First-principles data

Crystal  Case  Method  Remark  Result
gas-phase reaction W(iPr)F5 → WF5 + iPr  -  PBE0-D3(BJ)  -  bond dissociation enthalpy, ΔH_298 177.6 kJ mol⁻¹; reaction entropy ΔSr (298 K, 1 bar) 211 J/(mol K)
gas-phase reaction MgCp(hmds) → MgCp + hmds  hmds: bis(trimethylsilyl)amido  PBE0-D3(BJ)  not checked against measurements  bond dissociation enthalpy, ΔH_298 381.9 kJ mol⁻¹; reaction entropy ΔSr (298 K, 1 bar) 180 J/(mol K)
gas-phase reaction CoCp(CO)(NCMe) → CoCp(NCMe) + CO  NCMe: acetonitrile  PBE0-D3(BJ)  this method missed its lab check; a ground state's spin is unsure  bond dissociation enthalpy, ΔH_298 110.6 kJ mol⁻¹; reaction entropy ΔSr (298 K, 1 bar) 164 J/(mol K)
gas-phase reaction La(vinyl)Cl2 → LaCl2 + vinyl  -  ωB97M(2)//PBE0-D3(BJ)  not checked against measurements  bond dissociation enthalpy, ΔH_298 339.4 kJ mol⁻¹